Simulation summary

Within LDA, Pd5PbSb (I4/mmm) is found to have a heat of formation of -0.33 eV per atom.

InLaSb (No. 129) (spin-unpolarized) was studied in r2SCAN+rVV10, where its heat of formation equals -0.97 eV per atom.

Within r²SCAN, NiLaGe3 (No. 107) is found to have a heat of formation of -0.64 eV per atom.

InNaH4 (No. 63) was studied in r²SCAN, where its heat of formation equals -0.04 eV per atom.

PtPd3As8 (No. 14) was studied in r2SCAN+rVV10, where its heat of formation equals -0.42 eV per atom.

Within r²SCAN, Mo6Ga2NaN9 (No. 174) is found to have a heat of formation of -0.49 eV per atom.

Within rev-vdW-DF2, OsGaPdAsTe2 (No. 14) is found to have a heat of formation of -0.26 eV per atom.

Within HSE06, AgGePH3I2Br (Cc) is found to have a heat of formation of -0.29 eV per atom.

Within PBEsol, Ir5Mg8Ac12 (No. 216) is found to have a heat of formation of -0.24 eV per atom.

Sn2In4MgTe5I4 (No. 156) was studied in r²SCAN, where its heat of formation equals -0.59 eV per atom.

Within r²SCAN, PbWTa2HfB4 (No. 71) is found to have a heat of formation of -0.63 eV per atom.

Within HSEsol, ZnSrO2 (No. 62) is found to have a heat of formation of -2.24 eV per atom.

Within r²SCAN, Hf2RuAu (P4/nmm) is found to have a heat of formation of -0.60 eV per atom.

Within r2SCAN+U+rVV10, V2PdO6 (No. 2) is found to have a heat of formation of -1.82 eV per atom.

K2PbSnBr2Cl4 (P21/c) was studied in r2SCAN+rVV10, where its heat of formation equals -1.59 eV per atom.

Within HSE06+D3, Cd4OHBrCl4F2 (No. 166) is found to have a heat of formation of -1.44 eV per atom.

Within r²SCAN, HfZrC (P3m1) is found to have a heat of formation of -0.70 eV per atom.

Within r2SCAN+rVV10, Be4PoTe3 (No. 215) is found to have a heat of formation of -0.37 eV per atom.

Within r2SCAN+rVV10, Hf11Sc15N27 (No. 156) is found to have a heat of formation of -2.16 eV per atom.

Sn7Ge24TcTe32 (R3m) was studied in r2SCAN+rVV10, where its heat of formation equals -0.06 eV per atom.

PdCd7Ag16Ge8S32 (No. 1) was studied in r2SCANh, where its heat of formation equals -0.45 eV per atom.

Within r2SCAN+rVV10, Cd2YAsSe2 (No. 160) is found to have a heat of formation of -1.08 eV per atom.

wurtz-stannite HgCu2SiSe4 was studied in r²SCAN, where its heat of formation equals -0.35 eV per atom.

Rh2Mn2Sb (No. 164) was studied in r²SCAN, where its heat of formation equals -0.33 eV per atom.

Sc5Nb2B8C2H2 (R-3m) (no spin) was studied in r²SCAN, where its heat of formation equals -0.79 eV per atom.

Ta3Mn3N (I41md) was studied in r²SCAN, where its heat of formation equals -0.51 eV per atom.

Ta2MgN4 (No. 227) was studied in HSEsol, where its heat of formation equals -1.22 eV per atom.

Ga3Hf10C6 (No. 6) was studied in r²SCAN, where its heat of formation equals -0.81 eV per atom.

Heusler AlTaRu2 (No. 225) was studied in r2SCANh, where its heat of formation equals -0.97 eV per atom.

Within r²SCAN, AlPaC2 (No. 156) is found to have a heat of formation of -0.18 eV per atom.

CaPbMg14Te16 (P-4m2) was studied in r²SCAN, where its heat of formation equals -1.03 eV per atom.

Within r²SCAN, CdMgCs2F6 (No. 225) is found to have a heat of formation of -3.11 eV per atom.